gaseous Fe(CO)3(NH3)⁻, doublet, anion of: amminetricarbonyliron
functional: ωB97M-V//ωB97X-D3(BJ)
remark: spin-contaminated
ΔE_elec (quartet − doublet): 0.32 eV

gaseous Ti(OtBu)2⁻, doublet, anion of: bis(tert-butoxo)titanium
functional: B2GP-PLYP-D3(BJ)//ωB97X-D3(BJ)
remark: spin-contaminated
ΔE_elec (quartet − doublet): 0.66 eV

gaseous FeCp(SiH3)(CO)⁺, doublet, rearranged, cation of: carbonyl(cyclopentadienyl)(silyl)iron
functional: B2GP-PLYP-D3(BJ)//ωB97X-D3(BJ)
remark: a ground state's spin is unsure; spin-contaminated
ΔE_elec (quartet − doublet): 0.35 eV

gaseous PtO2⁺, doublet, cation of: platinum dioxide
functional: B2GP-PLYP-D3(BJ)//ωB97X-D3(BJ)
ΔE_elec (quartet − doublet): 0.10 eV